At the r²SCAN level, Sc on Hf's site next to a vacancy of O in HfO2 (Pca21) (in its lowest form at each charge) (remark: not checked against measurements) shows a lowest principal value of the force dipole tensor at defect charge q = -1, Fermi level at the top of the valence band (positive when it dilates the crystal) of -4.1 eV, a middle of the three eigenvalues of the elastic dipole P, charge state q = -1, Fermi level pinned at the VBM, P > 0 for expansion of -3.1 eV and a highest principal component of the elastic dipole tensor, P_max (charge state -1, Fermi level at the valence band maximum, positive for expansion of the host) of 1.5 eV.
According to r2SCAN+rVV10, ZrO2 + 6.25 at.% Ca + 6.25 at.% W (cation basis), orthorhombic Pbca, antipolar (zero stress, one Zr28Ca2W2O64 special quasirandom structure (SQS)) has an average Bader charge of Ca of 1.59 e, an average Bader charge of Zr of 2.69 e, an average Bader charge of W of 3.15 e and an average Bader charge of O of -1.32 e.
According to PBEsol + Landauer transport, Cl at the Σ3 (112)[1-10] twin (coherent, symmetric tilt) in bcc W (substituted for W, areal solute concentration 8.13 atoms/nm²) (remark: the same calculation in r2SCAN missed its lab check on pure metals' clean boundaries; the solute changed the boundary's structure; may not be converged) has a RA_doped − RA_clean of 1 fΩ m², an AR of 1.97 fΩ m², an average electron reflection coefficient of 64.5 % and a Landauer conductance per unit area of 0.3278 ×10¹⁵ S/m².
According to dielectric-dependent r2SCAN hybrid on r2SCAN geometries, interstitial O at the C core of the basal 90° Shockley partial in SiC (carborundum) (P63mc) (4H polytype, Burgers vector 1/3⟨1-100⟩, line along ⟨11-20⟩, glide plane (0001), core structure: glide set, with the double-period reconstruction, one defect per 12.3 Å of line) (remark: the same calculation in r2SCAN missed its lab check in Si; the core shifts or is rebuilt, so it depends on the defects' spacing) has a defect–dislocation binding energy at midgap EF, q = +1 at the core and q = 0 in the bulk, positive for attraction of 4.64 eV.
At the r2SCAN+rVV10 level, the reconstructed clean β-Si3N4(0001) surface after adsorption of 9.3 HF molecules per nm² (surface unit cell of 1.50 nm²) (remark: a rebuilt layer, which a real surface needn't reach) shows a mean Bader charge before modification of surface Si bonded to 1 F of the added atoms of 3.11 e, an average Bader charge on surface Si atoms with 1 added F, after surface modification of 3.27 e, a pre-modification average Si–N back-bond distance (bonds that remain unbroken) at surface Si sites that bind 1 added F of 1.730 Å and a mean bond distance from surface Si carrying 1 added F to its back-bonded N neighbors, intact bonds, after modification of 1.710 Å.
According to transition-state theory on r2SCAN+rVV10, the reaction Ge-Ge + NH3 → Ge-NH2 + H-Ge of one molecule with one Ge-Ge bond in a-GeSe (at one 2.5 Å bond picked for a low transition state, with the attacked Ge bonded to 4 Ge, and the leaving Ge to 3 Se and 1 Ge at angles of 92°, 93° and 148° to the bond) (remark: not checked against measurements; a learned potential made the glass; a higher saddle may lie on the way; no tunnelling or back reaction) has a pre-exponential factor including the ZPE term at 900 °C (log10 of the value in s⁻¹) of 13.7.
According to harmonic transition-state theory on r2SCAN+rVV10//rev-vdW-DF2, the reaction H2* + Cl* → HCl* + H* on Si-terminated NiSi2(111) precovered with 9.5 Cl per nm² (1.15 nm² cell) (remark: the same calculation in rev-vdW-DF2 missed its lab check on clean surfaces' barriers; the surface itself rearranges; the barrier may be too high, as the path starts above the reactants' lowest state; the layer rearranges into a higher form than its reference, and a lower one may exist; DFT didn't follow the whole path) has a base-10 logarithm of the per-site forward rate constant in s⁻¹ at 200 °C and unit coverages of -9.6, a base-10 logarithm of the per-site forward rate constant in s⁻¹ at 300 °C and unit coverages of -6.2, a base-10 logarithm of the per-site forward rate constant in s⁻¹ at 400 °C and unit coverages of -3.8 and a base-10 logarithm of the per-site reverse rate constant in s⁻¹ at 300 °C and unit coverages of -6.4.
According to r²SCAN, an O atom (bonded to 1 In and 2 Ga; 3.46 Å from the defect) at an O vacancy with one H 2.5 Å away (charge -1; as H on metal; the missing O was bonded to 3 In; the metals nearest to the vacant site are In at 1.6 Å, In at 1.9 Å, In at 2.2 Å, Ga at 3.2 Å and In at 3.5 Å) in indium gallium oxide (amorphous, 1 In per 1 Ga) (remark: such values missed their lab check; a learned potential made the glass; metals trap two of the electrons, and in HSE06 such forms are almost never as stable as charge +1) has a nuclear quadrupole coupling constant C_Q of ¹⁷O of 6.45 MHz and a quadrupole asymmetry parameter η of 0.12.
At the r²SCAN level, cleavage through a sheet of Sn on Al sites in the (10-10) plane of AlN (aluminium nitride) (P63mc) (wurtzite phase, Sn areal density 1.62 nm⁻², i.e. 1 per 4 in-plane primitive cells, no net charge, cleavage between atomic layers separated by 1.79 Å, mixed Al/N termination on each side) shows a tensile stress across the cleavage plane when rigidly opened by 0.25 Å of 33.8 GPa, a tensile stress across the cleavage plane when rigidly opened by 0.45 Å of 39.1 GPa, a tensile stress across the cleavage plane when rigidly opened by 0.65 Å of 37.0 GPa, a tensile stress across the cleavage plane when rigidly opened by 0.9 Å of 30.6 GPa, a tensile stress across the cleavage plane when rigidly opened by 1.4 Å of 17.0 GPa and a tensile stress across the cleavage plane when rigidly opened by 2.2 Å of 5.29 GPa.
At the RPBE level, In impurity in the Σ5 (001) twist GB of bcc Mo (0.99 nm² per solute atom) (remark: only its sign in r2SCAN was checked against measurements) shows a change in Griffith work of interfacial separation per solute atom (Rice-Wang, negative if embrittling), solute at the energetically preferred site on either fracture surface of -1.96 eV.
At the ωB97M-V/SMD//B3LYP-D4 level, the splitting of the Nb–N bond of NbO(OH)2-NHNbO(OH)2 (a molecular model of the oxidised surface of niobium nitride) on reaction with H3PO4 in water (3 additional explicit waters, etchant concentration 1 mol/L, via initial coordination of the entering group to the metal) (remark: this method missed its lab check; the metal has fewer neighbors than in many solids, so may react far more easily than its film; the metal may hold too few waters; ωB97M-V's barriers on metals are below measured ones; forms with a further bridge, which can be much lower, were left out) shows a Gibbs energy of activation at 25 °C taken as the largest increase from the reactants or any preceding minimum of 28.9 kJ mol⁻¹ and a log10 of the per-bond transition state theory rate in s⁻¹ at 25 °C in 1 M etchant of 7.7.
According to r²SCAN, the complex formed by a missing O atom and F substituting for O in zircon (ZrSiO4) (charge +1, atom: F with 1 Si at 1.78 Å and 2 Zr at 2.28 to 2.48 Å, part of the defect) has a ground-state partial charge on fluorine from Bader analysis of -0.87 e.
At the HSE06+D3(BJ)//r2SCAN+rVV10 level, a 6-atom Ir cluster on bare monoclinic ZrO2(-111) (unreacted with the surface) (remark: the same calculation in r2SCAN+rVV10 missed its lab check; the program warned about an electronic state) shows a flat-lying to heaped or upright conversion energy of -0.60 eV.
At the HSE level, a Ge dangling bond (backed by three O) with added OH near the interface of nitrided GeO2 on Ge(001) (distance from interface 1 into the amorphous GeO2: 5.1 Å) (remark: one site in one model) shows a total spin magnetic moment (q = 0) of 0.00 μ_B.
According to BEEF-vdW on rescaled rev-vdW-DF2 geometries, H/Rh(211) (stepped surface) (1.4 H atoms per nm², energetically preferred site) (remark: the same calculation in rev-vdW-DF2 missed its lab check on pure metals) has a ΔE_H = E(H*) − E(*) − ½ E(H2, gas) of -0.38 eV.
At the PBEsol ΔSCF on HSE06 geometries level, an O atom (bonded to 2 Al at 1.79 to 1.80 Å and 1 Ga at 1.90 Å; 1.3 Å into the amorphous Al2O3 from the interface) in a stack of amorphous In3GaZn2O8 capped with amorphous Al2O3 (remark: atoms' shifts narrowly missed their lab check; one small model of the interface) shows an O 1s binding energy shift relative to the average inside the amorphous Al2O3 of 0.33 eV, an initial-state O 1s core-level shift with respect to the average line position inside the a-Al2O3 of 0.63 eV and a final-state term of ΔEB(O 1s) relative to the mean line inside the a-Al2O3 of -0.30 eV.
According to optB88-vdW//rev-vdW-DF2, the reaction Hf(CH3O)(MeCp)2(NH)* → Hf(CH3OH)(MeCp)2N* on Hf/N-terminated HfN(100) (remark: the same calculation in rev-vdW-DF2 missed its lab check) has a barrier height from the adsorbed reactant to the transition state of 2.60 eV.
At the TASK on r2SCAN geometries level, 4H-SiC (P63mc) with Be on 2.78% of the C sites (1.3×10²¹ cm⁻³) (periodic array of neutral dopants, site beside 4 Si (quasi-cubic), at the undoped r2SCAN lattice, site symmetry 3m, no spin-orbit coupling) (remark: not checked against measurements; another form is close in energy, and other methods may prefer it; the valence band edge is ill-defined) shows a calculated mean energy of the third-lowest minority-spin impurity band in the gap (above the valence band edge) of 1.86 eV, a calculated bottom of the third-lowest minority-spin impurity band in the gap (above the valence band edge) of 1.51 eV, a calculated top of the third-lowest minority-spin impurity band in the gap (above the valence band edge) of 2.12 eV, a filling of the third-lowest minority-spin impurity band in the gap of 0.0 %, a share on Be of the third-lowest minority-spin impurity band in the gap of 24 % and a share on Be's neighbors of the third-lowest minority-spin impurity band in the gap of 33 %.
At the HSE06 on r2SCAN geometries level, GaAs (space group F-43m) doped with Y to 1.4×10²¹ cm⁻³ (6.25% substitution of Ga) (non-SOC calculation, ordered array of neutral impurities, host at its undoped r2SCAN lattice constants) (remark: not checked against measurements) shows a L-valley offset from the conduction band edge in the undoped material of 0.414 eV and a change from undoped to doped in the band-edge-referenced energy of the L conduction valley of -0.070 eV.
According to r2SCAN ΔSCF on r2SCAN+rVV10 geometries, an F atom (in F3Nb; bonded to Nb; one of 3 alike) of the adsorbed product of the step O-H* + O-NbF4* → (O)2NbF3* + HF (earlier: NbF5 monomer binds at O-H and loses F as HF) on amorphous SiO2 with 4.1 OH per nm² (coverage 0.69 per nm²) (remark: its lab check passed, but had no case like this; one small patch, and a learned potential made the glass; the surface is metastable, as it has a lower form; the product may have lower forms) has a F 1s binding energy (referenced to the vacuum level of the adsorbate-free surface, calibrated to one measured line) of 691.09 eV.
According to rev-vdW-DF2, HCl adsorbed on Si-terminated MnP-type RhSi(011) (axes b < a < c) precovered with 8.8 Cl per nm² (1.58 nm² surface supercell) has a q_ads (Bader) of 0.05 e, a change in surface work function after adsorption of -0.09 eV and a highest harmonic vibrational frequency of the adsorbate of 2054 cm⁻¹.
According to r²SCAN, the complex formed by Ti substituting for Hf and Al substituting for Zr in ordered Hf0.5Zr0.5O2 (Pc) (polar orthorhombic phase, Hf and Zr in alternate (001) planes, charge -1, atom: O with 1 Ti at 1.89 Å, 1 Zr at 2.06 Å and 1 Hf at 2.17 Å, 1.9 Å from the defect) has a ground-state partial charge on oxygen from Bader analysis of -1.22 e and a defect-induced change in the Bader charge on oxygen of 0.12 e.
At the HISS level, the complex formed by a missing Ga atom and Al substituting for Zn in InGaZnO4 (indium gallium zinc oxide) (P2/m) (ordered cation arrangement, net magnetization 1 μB (q = +1), 0 μB (q = 0)) (remark: one charge is never the lowest (negative U); this method missed its lab check) shows a (+/0) defect level above the top of the valence band of 2.18 eV and a (+/0) defect level below the bottom of the conduction band of 1.87 eV.
According to PBEsol on HSE06 geometries, the complex formed by Si substituting for Al and C substituting for O in corundum (aluminum(III) oxide) (charge 0, spin 1/2, about C1 symmetry, nucleus: Al with 5 O at 1.88 to 2.02 Å and 1 C at 1.92 Å, 1.92 Å from the atom with the most spin) (remark: the isotropic part lacks core polarization) has a ²⁷Al Fermi contact coupling A_iso of -15.9 MHz and a ²⁷Al dipolar hyperfine coupling b (A∥ = a_iso + 2b) of 2.53 MHz.
At the r2SCAN with HSE06 band edges level, Re substituting for B in Al7BN8 (Cm) (alloy with an ordered atomic arrangement) (remark: spin-orbit coupling matters here, and is left out; less sure for a partly filled d or f shell; the host's gap may be too narrow) shows a (−/2−) defect level above the top of the valence band of 4.58 eV and a (−/2−) defect level below the bottom of the conduction band of 0.51 eV.
At the PBEsol on HSE06 geometries level, Pt substituting for Sn in rutile tin(IV) oxide (P42/mnm) (charge +1, spin 1/2, about D2h symmetry) shows a spin population summed over all O atoms of 0.64 electrons, a spin population summed over all Pt atoms of 0.37 electrons and a spin population summed over all Sn atoms of -0.01 electrons.
According to r2SCAN+rVV10, an I atom (bonded to Si of the surface) of reacted HfI4 (split into HfI2 (on Ni and Si), I (on Ni) and I (on Si)) on clean NiSi(010) surface (indexed in Pnma with b as the shortest axis) (surface coverage 0.89 nm⁻²) (remark: the thin slab distorts; the surface is metastable, as it has a lower form; other products may be lower) has a r(I_ads–Si_surf) of 2.58 Å and a vertical offset Δz from the highest non-H atom of the pre-adsorption surface of 2.2 Å.
According to rev-vdW-DF2, the band of the skeletal bend at C bonded to O and Ru (mixed with the skeletal bend at Ru bonded to C and 9 Ru; 2 modes per cell) at the reacting site after the step CoCp(CO)2 → Co(C5H5)(CO)* + CO* on pristine Ru(0001) (1.0 nm² supercell) (remark: not checked against measurements; the product may have lower forms) has an IR band intensity per simulation cell (electric field along the surface normal) of 0.0 km/mol.
At the r²SCAN level, Be on Ga's site next to a vacancy of Ga in wurtzite GaN (P63mc) (net spin 3 μB at charge -1 and 2 μB at charge -2, in a metastable form at charge -2) (remark: the spin is unsure; this method missed its lab check) shows a (−/2−) defect level above the top of the valence band of 1.26 eV and a (−/2−) defect level below the bottom of the conduction band of 1.11 eV.
At the ωB97M-V/SMD//B3LYP-D4 with no outer waters level, [Co(C2H3O2)3(H2O)3]− in water (octahedral, quartet, ligand bound by 3 carboxyl O; ligand, in any protonation state: acetate) shows a highest occupied MO energy of -9.360 eV, an ε_LUMO (orbital may be diffuse) of 0.803 eV, a continuum solvation energy of -258.4 kJ mol⁻¹ and a molecular dipole moment referenced to the center of mass of 2.96 D.
At the LAK on r2SCAN geometries level, a Ga atom (neighbours O at 1.79, 1.83, 1.86 and 2.03 Å; nearest metal Ga at 3.07 Å; 2.4 Å from the defect) at interstitial H (charge +1; as a hydroxyl; nearest metals Ga at 2.4 Å, Ga at 2.4 Å, Ga at 2.6 Å, Ga at 2.7 Å and Ga at 3.4 Å) in amorphous Ga2O3 (remark: such values missed their lab check; a learned potential made the glass) shows a ⁷¹Ga QCC (C_Q) of 32.3 MHz and a quadrupole asymmetry parameter η of 0.13.
According to r²SCAN, vanadium substituting for Y in yttrium aluminum garnet (Y3Al5O12) has a nearest-neighbour V–O distance, charge state +2 of 1.92 Å, a V dopant offset from the lattice site at q = +2 of 0.53 Å, a nearest-neighbour V–O distance, charge state -1 of 2.16 Å and a V dopant offset from the lattice site at q = -1 of 0.43 Å.